Q: What does HSE06 give for F on N's site with added H near the interface of Si3N4 on the polar faces of GaN (6.1 Å into the GaN from its (0001) gallium-face interface with Si3N4 (interface 1)) (remark: one site in one model; shallow levels aren't counted)?
A: The stable charge state at the VBM of GaN is 3 e and the lowest-energy charge state with the Fermi level at the GaN CBM is 1 e.

Task: estimate the HSE06 result for an N vacancy with added OH near the interface of Al2O3 on GaN(0001) (1.5 Å into the GaN from its (0001) gallium-face interface with Al2O3 (interface 1)) (remark: one site in one model; shallow levels aren't counted; the passivant doesn't stay bonded at the defect).
Answer: stable charge state at the VBM of GaN 2 e and lowest-energy charge state with the Fermi level at the GaN CBM 0.00 e

Task: estimate the r²SCAN result for an O vacancy with 2 N in place of 2 O beside it near the interface of SiO2 on the polar faces of GaN (0.7 Å into the amorphous SiO2 from interface 1, the Ga face, (0001), of GaN against SiO2) (remark: one site in one model; shallow levels aren't counted; involves a charge at which two N have bonded as N2 or its anion; the defect moves or rebonds away from this site; includes a wider rearrangement of the stack; its depth differs with its charge).
Answer: stable charge state at the VBM of GaN 3 e and lowest-energy charge state with the Fermi level at the GaN CBM 0.00 e

Q: What does r²SCAN give for an O vacancy near the interface of Al2SiO5 on GaN(0001) (0.8 Å into the amorphous Al2SiO5 from interface 1, the Ga face, (0001), of GaN against Al2SiO5, at a site bonded to 2 Al + 1 Ga) (remark: one site in one model; shallow levels aren't counted; a lower structure may be missing)?
A: The stable charge state at the VBM of GaN is 2 e and the lowest-energy charge state with the Fermi level at the GaN CBM is 0.00 e.